| Crystal | Symmetry | System | Functional | Remark | Result |
|---|---|---|---|---|---|
| cubic InP | F-43m | in tension along [111], other stresses relaxed | r2SCAN | - | distance between the In-P neighbours that the load stretches most (at 12.5% tensile strain) 2.794 Å; distance between the In-P neighbours that the load stretches most (at 15% tensile strain) 2.878 Å; distance between the In-P neighbours that the load stretches most (at 16.4% tensile strain) 2.935 Å; distance between the In-P neighbours that the load stretches most (at 17.5% tensile strain) 2.980 Å; distance between the In-P neighbours that the load stretches most (at 18.8% tensile strain) 3.044 Å; distance between the In-P neighbours that the load stretches most (at 20% tensile strain) 3.109 Å |
| amorphous In-Ga-Zn oxide (In:Ga:Zn = 3:1:1) | - | O atom (bonded to 2 In and 1 Ga at 1.81 to 2.23 Å), defect-free, quenched sample 3 | r2SCAN | such values missed their lab check; a learned potential made the glass | quadrupole coupling C_Q of ¹⁷O 4.93 MHz; field-gradient asymmetry η 0.87 |